First-principles data

* CuZnAs (space group P63mc, hexagonal): PET-OMat-S (machine-learned potential) shear modulus (Hill average) 25.06 GPa, Young's modulus (Hill average) 67.11 GPa, elastic constant C11 145.2 GPa, elastic constant C12 67.18 GPa, elastic constant C13 38.82 GPa, elastic constant C33 82.69 GPa